Computed values

At the r2SCAN+rVV10 level, the reaction Si-H* + Ru(dmbd)(CO)3 → Si-Ru(CO)3(dmbd·H)* (Ru(dmbd)(CO)3 = tricarbonyl(2,3-dimethylbutadiene)ruthenium) on (110) face of silicon in which every outermost atom carries one hydrogen atom (surface cell area 1.25 nm²) (remark: this method missed its lab check on barriers) shows an Ea from the adsorbed state of 1.53 eV and an ETS relative to the separated reactants of 1.07 eV.

At the transition-state theory on r2SCAN+rVV10 level, MoF6 adsorbed on a full inhibitor layer of (dimethylamino)trimethylsilane (bound by SiMe3(NMe2) → SiC5H14N* + ½ H2; 2.0 per nm²), less one molecule per cell, on clean Mo(110) surface (surface cell area 1.54 nm²) (remark: not checked against measurements; with estimated vibrations) shows an activation energy for molecular desorption from the Arrhenius equation at 400 °C of 3.91 eV, a log10 of the frequency factor for molecular desorption in s⁻¹ at 400 °C of 16.2, a log10 k_des (k_des in s⁻¹) for desorption of the intact molecule at 250 °C of -21.5, a log10 k_des (k_des in s⁻¹) for desorption of the intact molecule at 400 °C of -13.0 and a log10 k_des (k_des in s⁻¹) for desorption of the intact molecule at 550 °C of -7.7.

According to rev-vdW-DF2//r2SCAN+rVV10, HfI4 adsorbed on a full inhibitor layer of acetic acid (bound by AcOH + OH* → C2H3O2* + H2O; 6.7 per nm²), less one molecule per cell, on amorphous HfO₂ with 6.7×10¹⁴ OH/cm² (surface cell area 1.19 nm²) (remark: not checked against measurements; includes a rearrangement of the surface; one patch of a glass that a learned potential made) has an energy of molecular adsorption, with negative values meaning bound of -1.24 eV.

According to optB88-vdW//r2SCAN+rVV10, the reaction CCTBA → Co2(CO)6* + C6H10* (CCTBA = dicobalt hexacarbonyl tert-butylacetylene) at a full inhibitor layer of butanethiol (bound by BuSH → C4H9S* + ½ H2; 5.6 per nm²) on pristine TiN(100) (surface cell area 1.78 nm²) (remark: not checked against measurements; a structure isn't fully relaxed; a surface atom is drawn up, over an unknown barrier; from a constrained structure, not a true saddle; its electronic state is in doubt; the reference layer relaxed to a lower form) has an ETS relative to the separated reactants of 5.91 eV and an Ea from the adsorbed state of 6.71 eV.

According to r2SCAN+rVV10, the reaction O-H* + Ta(NtBu)(NMe2)3 → O-Ta(NHtBu)(NMe2)3* (Ta(NtBu)(NMe2)3 = (tert-butylimido)tris(dimethylamido)tantalum) at a full inhibitor layer of (dimethylamino)trimethylsilane (bound by SiMe3(NMe2) + H* → SiC3H9* + C2H7N; 2.8 per nm²) on amorphous SiO₂ with 4.1×10¹⁴ OH/cm² (surface cell area 1.45 nm²) (remark: one patch of a glass that a learned potential made; the slab has a lower form) has a Bader partial charge on the reacting O atom in the transition-state structure of -1.59 e, a Bader partial charge on the reacting H atom in the transition-state structure of 0.46 e, a Bader partial charge on the reacting Ta atom in the transition-state structure of 2.59 e and a Bader partial charge on the reacting N atom in the transition-state structure of -1.29 e.

According to transition-state theory on ωB97M-V//r2SCAN+rVV10, the reaction O-[C3H9Si]* + WOCl4 → O-WOCl3* + [C3H9Si]Cl at a full inhibitor layer of (dimethylamino)trimethylsilane (bound by SiMe3(NMe2) + H* → SiC3H9* + C2H7N; 2.7 per nm²), less one molecule per cell, on amorphous Al₂O₃ with 7.2×10¹⁴ OH/cm² (cell footprint 1.11 nm², gas pressure set to 10 Pa) (remark: not checked against measurements; one patch of a glass that a learned potential made; the slab has a lower form; with estimated vibrations) has a log10 of the rate constant from the adsorbed state in s⁻¹ at 400 °C of 2.7.

According to transition-state theory on optB88-vdW//r2SCAN+rVV10, the reaction O-H* + Ru(EtCp)2 → O-Ru(EtCp)* + EtCpH (Ru(EtCp)2 = bis(ethylcyclopentadienyl)ruthenium) at a full inhibitor layer of acetic acid (bound by AcOH + OH* → C2H3O2* + H2O; 4.1 per nm²), less one molecule per cell, on native oxide of molybdenum, modeled as amorphous MoO₃ with 4.1 OH per nm² (cell footprint 1.46 nm², gas pressure set to 10 Pa) (remark: not checked against measurements; one patch of a glass that a learned potential made; the reference layer relaxed to a lower form; with estimated vibrations) has an EA (Arrhenius) for volatile product desorption at 250 °C of 1.50 eV and a log10(k_des/s⁻¹) of the gaseous product at 250 °C of 4.3.

According to transition-state theory on r2SCAN+rVV10, MoO2Cl2 adsorbed on a full inhibitor layer of (dimethylamino)trimethylsilane (bound by SiMe3(NMe2) → SiC5H14N* + ½ H2; 1.9 per nm²), less one molecule per cell, on clean c-TaN(100), distorted (cell footprint 1.54 nm², gas pressure set to 10 Pa) (remark: not checked against measurements; a better pose may have been missed; its electronic state is in doubt; the ideal slab's distortion is peculiar to this cell; with estimated vibrations) has a log10 θeq of the intact molecule at 400 °C, neglecting reactions of 0.0.